- unsupported 8-cation-layer Hf0.5Zr0.5O2 (-101) slab cleaved from the monoclinic P21/c phase, interleaved Hf and Zr planes, both faces modified with 3 NH-for-O replacement(s) each per 35 Å² cell: PBEsol on r2SCAN+rVV10 geometries (remark: not checked against measurements) specific surface energy (mean of both faces, relative to the crystal and free NH3 and H2O at 0 K) 2.63 J m⁻², energy with respect to the bulk monoclinic (P21/c) phase and isolated NH3 and H2O molecules at 0 K 720.4 meV per cation, substitution energy relative to the clean slab, per O replaced by NH, with NH3 as reactant and H2O as by-product (negative if exothermic) 0.898 eV
- substrate-free HfO2 film 8 cation layers thick, cut parallel to the (110) plane of the tetragonal P42/nmc crystal, planes indexed using lattice constants 3.6, 3.6, 5.2 Å, after adsorption of 2 H2O on each face of the 26 Å² cell: HSE06 on r2SCAN+rVV10 geometries (remark: the same calculation in r2SCAN+rVV10 missed its lab check; it may have no barrier to the lower form; only metastable) specific surface energy (mean of both faces, relative to the crystal and free H2O at 0 K) -0.14 J m⁻², adsorption energy per H2O relative to the bare film (negative if favorable) -1.506 eV
- free-standing (100) slab of antipolar orthorhombic (Pbca) ZrO2 with 6 cation layers, hkl in the 10.1 × 5.3 × 5.1 Å cell setting, O → 2 F substitution at a coverage of 2 per 27 Å² on each surface: HSE06 on r2SCAN+rVV10 geometries (remark: not checked against measurements) specific surface energy (mean of both faces, relative to the crystal and free HF and H2O at 0 K) -1.04 J m⁻², energy with respect to the bulk monoclinic (P21/c) phase and isolated HF and H2O molecules at 0 K -233.4 meV per cation, energy of the uncleaved crystal above the bulk monoclinic phase (space group P21/c) 55.1 meV per cation, surface reaction energy for HF on the bare film, per O swapped for 2 F with H2O eliminated (negative if downhill) -2.328 eV, absolute electrostatic potential energy difference between the vacuum regions on either side of the slab 0.00 eV, IE shift vs. bare film (from bulk E_v, avg. of both faces) 0.33 eV
- WSi2 (I4/mmm), (110) surface, axes: 3.2 × 3.2 × 7.9 Å: RPBE//rev-vdW-DF2 (remark: not checked against measurements) specific surface energy 2.12 J m⁻²
- a free-standing (100) film of 3 cation layers cut from anatase (I41/amd) TiO2, bare: HSE06 on r2SCAN+rVV10 geometries (remark: not checked against measurements; it may have no barrier to the lower form; only metastable) specific surface energy (mean of both faces) 0.79 J m⁻², absolute electrostatic potential energy difference between the vacuum regions on either side of the slab 0.00 eV
- cubic CoSi2 (Fm-3m, no. 225), (111) face, outer planes as cut: Si/Si/Co/Si at depths of 0.0/1.5/2.3/3.1 Å: RPBE//rev-vdW-DF2 (remark: not checked against measurements) specific surface energy (at mid-range chemical potentials) 1.71 J m⁻²
- a free-standing (210) film of 19 cation layers cut from rock salt (Fm-3m) MgO, bare: r2SCAN+rVV10 (remark: not checked against measurements) specific surface energy (mean of both faces) 2.06 J m⁻², energy relative to the bulk rock salt (Fm-3m) phase 265.3 meV per cation, absolute electrostatic potential energy difference between the vacuum regions on either side of the slab 0.00 eV